pristine (001) facet of C54-type TiSi2, surface Ti atom (bonded to 8 Si, and to I of the adsorbate; 0.1 Å above the adsorbate-free surface's top heavy atom; one of 2 alike) beside intact adsorbed HfI4, at a coverage of 0.64/nm²; PBEsol ΔSCF on r2SCAN+rVV10 geometries (remark: its lab check passed, but had no case like this; the thin slab distorts; the surface is metastable, as it has a lower form); Ti 2p3/2 BE shift from the substrate signal 0.56 eV
TiN(111), with a full layer of O in the places of the next N, and H on one O in three, surface Ti atom (bonded to 3 O, and to 2 O of the adsorbate; 0.9 Å above the adsorbate-free surface's top heavy atom; one of 2 alike) beside intact adsorbed RuO4, coverage 1.08 per nm²; PBEsol ΔSCF on r2SCAN+rVV10 geometries (remark: its lab check passed, but had no case like this; an idealized termination; partly dissociated, with a bond stretched by over 18%; a bond of the surface opens); Ti 2p3/2 BE shift from the substrate signal 0.91 eV